Simulation summary

crystal & space group & functional & remark & result \\
\hline
intermetallic Zr4FeCo & I422 & r2SCAN & - & magnetization M 0.00 Bohr magnetons per atom \\
intermetallic WCoRh2 & Amm2 & r2SCAN & - & electron occupation of the 5d subshell per tungsten atom 4.8; centroid of the occupied W 5d PDOS (EF = 0) -3.44 eV; electron occupation of the 3d subshell per cobalt atom 7.7; centroid of the occupied Co 3d PDOS (EF = 0) -2.48 eV; electron occupation of the 4d subshell per rhodium atom 8.2; centroid of the occupied Rh 4d PDOS (EF = 0) -3.48 eV \\
intermetallic LaCoZnGa2 & P4/mmm & r2SCAN & - & mean imaginary part of the interband dielectric function from 800 to 2500 nm 29 \\
LaTi(PO4)2 & C2 & r²SCAN+U & - & mean net atomic charge of La from Bader analysis 2.33 e; mean net atomic charge of Ti from Bader analysis 2.15 e; mean net atomic charge of P from Bader analysis 3.89 e; mean net atomic charge of O from Bader analysis -1.53 e \\
C2H5CuO4P & P21/c & r²SCAN+rVV10 & - & stiffness matrix element C11 36.7 GPa; stiffness matrix element C12 7.8 GPa; stiffness matrix element C13 6.0 GPa; stiffness matrix element C22 72.6 GPa; stiffness matrix element C23 20.4 GPa; stiffness matrix element C33 48.8 GPa \\
C13H14FIN2 & P-1 & r²SCAN+rVV10 shifted to the HSE06 gap & - & refractive index n at 34° from [010] (λ = 589 nm) 1.64; refractive index n at 56° from [010] (λ = 589 nm) 1.80; real part of the refractive index at 589 nm with the electric field 30° off the a axis 2.07 \\
Tb(OH)2Br & P21/m & r²SCAN+rVV10 shifted to the HSE06 gap & 4f levels left out & energy at which direct absorption first reaches 1 per micrometre 5.97 eV; calculated absorption onset energy minus bandgap 0.77 eV; energy at which direct absorption first reaches 10 per micrometre 6.32 eV; absorption coefficient at 589 nm from direct transitions 0.00 per μm; theoretical maximum power conversion efficiency of a 0.5 μm thick solar cell from direct absorption 0.0 % \\
silver mercury chloride AgHgCl4 & P21/c & HSE06 & - & max. abs. magnetic moment per Ag atom (within atomic spheres) 0.41 μ_B; max. abs. magnetic moment per Cl atom (within atomic spheres) 0.25 μ_B \\